DFT results

- SiMe3(OEt) adsorbed on amorphous SiO2 with 4.1 OH per nm², coverage 0.69 per nm², intact: rev-vdW-DF2//r²SCAN+rVV10 (remark: the same calculation in r2SCAN+rVV10 missed its lab check; one small patch, and a learned potential made the glass; the surface is metastable, as it has a lower form) adsorption energy (negative if bound) -0.97 eV